DFT results

Q: What does r²SCAN+U give for the (310) surface of GdVO4 in I41/amd?
A: The surface energy is 0.77 J/m2.

Q: What does r²SCAN give for tetragonal ZrSiSe in P4/nmm?
A: The magnetic moment is 0.00 μB/atom.